Computed values

IrMo2Si3 in No. 123, biaxially strained by +1% in the (110) plane | PET-OMat-S (machine-learned potential) (remark: without LO-TO splitting) | highest zone-center phonon 330 cm-1
Ag2BiSbSe4 in P2/m | PBEsol (remark: without LO-TO splitting) | highest zone-center phonon 159 cm-1
MgSn2Y in No. 139 | PET-OMat-S (machine-learned potential) (remark: without LO-TO splitting) | highest zone-center phonon 217 cm-1
ZrSi2-type hafnium disilicide, under 4 GPa pressure | r2SCAN (remark: without LO-TO splitting) | highest zone-center phonon 471 cm-1
Cs2Mg2PSb in No. 99 | r2SCAN (remark: without LO-TO splitting) | highest zone-center phonon 294 cm-1
AsPRh3 in No. 24 | HSE06 (remark: without LO-TO splitting) | highest zone-center phonon 413 cm-1
Ga3IrRh2 in No. 123 | PET-OMat-S (machine-learned potential) (remark: without LO-TO splitting) | highest zone-center phonon 233 cm-1
Co3Ga4Mn in No. 123, uniaxial [001] strain of +1% | PBEsol (remark: without LO-TO splitting) | highest zone-center phonon 262 cm-1